compound  symmetry  case  theory  remark  result
β-Si3N4(0001) slab covered with 6.0 F/nm² and 6.0 NH/nm²  -  etch step (*N)2SiF2 + H2O(g) → (*N)SiF2(OH) + *NH (H2O breaking the Si-N back bond; once the site has reacted with 1 HF; the site also has a dative bond to *NH2), computational cell spanning 1.50 nm² in the surface plane  RPBE//r2SCAN+rVV10  not checked against measurements  adsorption energy before reaction (negative if bound) -0.10 eV
wurtzite GaN  P63mc  P on N's site next to interstitial F, charge +1, Cs symmetry, local vibrational mode: the 4th highest of 4, shared by the defect's F and P, in a phonon gap  r2SCAN  -  share of the mode's kinetic energy (on the defect's F) 0.44; share of the mode's kinetic energy (on the defect's P) 0.25; share of the mode's kinetic energy (on a Ga 1.94 Å from the defect's F) 0.17; share of the mode's kinetic energy (on a Ga 2.22 Å from the defect's P) 0.03; share of the mode's kinetic energy (on a Ga 2.21 Å from the defect's P) 0.03; angle of the motion from the c axis (for the defect's F) 49 degrees
Ni3Si  Pm-3m  Cl bound to the Si vacancy, relative to the defect-free crystal, Cl adjacent to 12 Ni, HCl as Cl source and H2 as by-product, pure Si as reservoir for the removed Si  PBEsol on rescaled r2SCAN geometries  not checked against measurements  solution energy (without zero-point energy) 5.49 eV; solution energy (with zero-point energy from r2SCAN) 5.47 eV
4H-SiC  -  Si_C-S_C pair, 4H polytype, +2 charge state, C1 symmetry  HSE06 at r2SCAN's lattice  -  mean distance from Si to 4 Si neighbours (for the defect's Si) 2.147 Å
P-4m2 phase of InAlP2 with beryllium substituted for 3.12% of its indium atoms (3.4×10²⁰ dopants per cm³)  -  atomically ordered alloy, neutral dopants on a regular lattice, r2SCAN cell of the dopant-free crystal, SOC off  TASK on r2SCAN geometries  the same calculation in HSE06 missed its lab check; the band edge that is followed isn't the host's outermost in this method  calculated change in the band gap (undoped host with as many holes in jellium) 0.016 eV
TaN  P-62m  (0001) facet, ε-phase structure, 17.5 Å slab, relaxed in the 1×1 cell, a cut that shares one atomic plane's atoms between the two sides, with N outermost on one side and Ta and N on the other, on the side cut with N outermost, for the Ta atom 1.22 Å below the outermost atom  r2SCAN  r2SCAN probably overstates the clean faces' magnetism  outward displacement from the bulk site 0.03 Å; lateral displacement from the bulk site 0.05 Å; Bader charge 1.49 e; shortest Ta-N distance 1.911 Å; atomic magnetic moment 0.21 μB
hydroxylated wurtzite ZnO(0001), with 5.6 bridging OH per nm²  -  surface Zn atom (bonded to 3 O, and to N of the adsorbate; 1.1 Å below the adsorbate-free surface's top heavy atom) beside the adsorbed product of the step O-H* + Ga(NMe2)3 → O-Ga(NMe2)2* + HNMe2, coverage 0.92 per nm²  HSE06 ΔSCF on r2SCAN+rVV10 geometries  its lab check passed, but had no case like this; the slab has an unscreened polarization field; the slab's own field lowers the top's lines by roughly 0.2 eV against the substrate's; its calibration, in a metal, may not carry over; the product may have lower forms; less sure, as electrons probably drifted into a level that the hole pulls down  core-level Zn 2p3/2 binding energy (from the vacuum level of the adsorbate-free surface, calibrated to one measured line) 1024.38 eV
otherwise H-covered Si(001)-2×1  -  band of the Si-O stretch of OH bonded to Si (mixed with the bend of OH bonded to Si; motion of the slab's own bonds; the lower in wavenumber of 2 such; one mode per cell) at the reacting site after the step H2O(g) → OH* + H* (at the two atoms of one dimer (bare Si and bare Ge)), 2.4 nm² cell  PBEsol  the product may have lower forms  harmonic wavenumber 768 cm-1
amorphous Al2O3 with 7.2 OH per nm²  -  C atom (bonded to 2 H and 2 C) of intact adsorbed (3-aminopropyl)triethoxysilane, coverage 0.45 per nm²  r2SCAN ΔSCF on r2SCAN+rVV10 geometries  its lab check passed, but had no case like this; one small patch, and a learned potential made the glass; the surface is metastable, as it has a lower form  core-level C 1s binding energy (from the vacuum level of the adsorbate-free surface, calibrated to one measured line) 290.26 eV
Al3Sc  Pm-3m  Be_Al defect  r2SCAN  -  Bader charge of Be -0.01 e; magnetic moment of Be 0 μB; shortest Be-Al distance 2.84 Å; shortest Be-Sc distance 2.87 Å
bixbyite Y2O3  -  O_i-O_i pair, charge +1, spin 1/2, about C1 symmetry, nucleus: Y with 6 O at 2.16 to 2.32 Å, 2.3 Å from the atom with the most spin  DD-PBE0 on HSE06 geometries  the isotropic part lacks core polarization  isotropic ⁸⁹Y hyperfine coupling a 2.93 MHz; axial ⁸⁹Y hyperfine coupling b (A∥ = a + 2b) -0.13 MHz
HfSiO4  I41/amd  B on Si's site next to F on O's site, in its lowest form at each charge  HSE06  the pair may not be bound; not checked against measurements  transition level above valence band (0/-2) 6.50 eV; pressure coefficient of the transition level's height above the valence band (0/-2) 14 meV/GPa; pressure coefficient of the transition level's depth below the conduction band (0/-2) 10 meV/GPa
amorphous Ga-Zn mixed oxide with a molar Ga-to-Zn ratio of 1:1  -  O atom (bonded to 1 Ga and 3 Zn; 2.92 Å from the defect) at an O vacancy holding one H (charge -1; as H on metal; the missing O was bonded to 1 Ga and 3 Zn; nearest metals Ga at 1.8 Å, Zn at 2.6 Å, Zn at 2.6 Å, Zn at 2.7 Å and Ga at 2.8 Å)  LAK on r2SCAN geometries  such values missed their lab check; a learned potential made the glass; metals trap two of the electrons; includes a lasting rearrangement of the glass  quadrupole coupling C_Q of ¹⁷O 3.45 MHz
Ir(111) (clean surface)  -  ordered monolayer of the alcohol C8H18O (R-OH → RO* + ½ H2, R = octyl), surface density 3.93 molecules per nm², 1 in each cell  r2SCAN+rVV10 on rev-vdW-DF2 geometries  this kind of calculation missed its lab check; such changes were mostly too negative  change in work function on coating -1.18 eV
hydroxylated (-111) facet of m-HfO2 bearing 2.3 terminal and 2.3 bridging OH groups plus 2.3 adsorbed H2O per nm²  -  C atom (bonded to O and 2 C, and to O of the surface) of intact adsorbed hexafluoroacetylacetone (enol), surface coverage 0.76 nm⁻²  HSE06 ΔSCF on r2SCAN+rVV10 geometries  not checked against measurements; at best metastable, as a reacted form is lower; a bond of the surface opens  core-level C 1s binding-energy shift (relative to C bonded to O and 2 C in gaseous Hhfac, 1.31, 1.36 and 1.52 Å from its heavy neighbours) -0.90 eV
Nb3B4  Immm  (010) surface orientation, [100] transport direction, no grain boundaries, purely diffuse surface scattering  r2SCAN + a Boltzmann size-effect model  not checked against measurements; its bulk resistivity comes from a calculation that missed its lab check  square-wire resistivity at 295 K (5 nm wide) 25.0 μΩ cm; square-wire resistivity at 295 K (10 nm wide) 16.1 μΩ cm; square-wire resistivity at 295 K (20 nm wide) 11.8 μΩ cm